Simulation summary

Crystal	Case	Theory	Remark	Transition-state energy (relative to the separated reactants) [eV]	Activation barrier (from the adsorbed state) [eV]	Shift of the transition-state energy by the inhibitor (inhibited less uninhibited surface, each at its best site) [eV]	Reaction energy (from the separated reactants to the adsorbed products) [eV]	Reaction energy (from the separated reactants to the separated products) [eV]
amorphous SiO₂ dried to 1.4 free OH per nm², with strained Si atoms exposed	reaction O-H* + HfCl4 → O-HfCl3* + HCl at a full inhibitor layer of aniline (bound by aniline → C6H6N* + H*; 1.4 per nm²), 1.45 nm² cell	HSE06-D3(BJ)//r²SCAN+rVV10	not checked against measurements; one patch of a glass that a learned potential made; the slab has a lower form	-0.66	0.65	-0.25	-1.15	-0.67